Simulation summary

Calculations on MnInAlF6 in P312 with r2SCAN+U yield a number of 3d electrons per manganese atom in filled states of 5.1, a mean energy of the filled manganese 3d states measured from the valence band edge of -2.02 eV, a number of 5s electrons per indium atom in filled states of 1.9, a mean energy of the filled indium 5s states measured from the valence band edge of -1.05 eV, a number of 5p electrons per indium atom in filled states of 0.3 and a mean energy of the filled indium 5p states measured from the valence band edge of -4.76 eV.
With r2SCAN+rVV10, we obtain for C14H10N4 in P-1 a minimum C–H interatomic distance of 1.08 Å, a minimum C–N interatomic distance of 1.33 Å and a C–C nearest-neighbor distance of 1.39 Å.
With r²SCAN, we obtain for Sc4MgAgAl2 in R-3m a zz component of the Al electric-field-gradient tensor in its principal axis system of -0.01 ×10²¹ V/m².
Calculations on monoclinic Sc₃Cu₄Ga₂ in C2/m with r²SCAN yield a shear modulus of elasticity of 52.4 GPa, an elastic modulus (E) of 134 GPa, a Poisson's ratio σ of 0.28, a density ρ of 6.07 g/cm³, a K of 99.2 GPa and a universal anisotropy index A^U of 0.28.
With r²SCAN, we obtain for orthorhombic YHfAu₆ in Pmm2 a g(E_F) of 0.33 per eV per atom.
Calculations on KLiAl2Cl8 in R-3 with r2SCAN+rVV10 shifted to the HSE06 gap yield a RI (long-wavelength limit) of 1.66, an electronic contribution to the dielectric constant of 2.77, a RI at 589 nm of 1.68, a long-wavelength Δn of 0.008, an optical birefringence at 589 nm of 0.008 and an Abbe coefficient of 52.
With r²SCAN, we obtain for orthorhombic Gd₂Rh₂Cd in Immm a net spin moment of 2.93 μB per atom.
Calculations on trigonal Mn₂TiO₆ in P3̄1m with r2SCAN+U yield a m_e* in the ab plane of 1.9 m_0 and an electron m* (∥ c) of 1.2 m_0.